Simulation summary

r²SCAN run on tetragonal Au4Si (space group I-42m, No. 121), under uniaxial strain of -3% in the [110] direction finished: lattice constant a = 5.678 Å, lattice constant c = 5.569 Å, density = 15.11 g/cm³, mean distance to the nearest neighbour = 2.495 Å, shortest distance from Si to its first shell of neighbours = 2.491 Å, longest distance from Si to its first shell of neighbours = 2.584 Å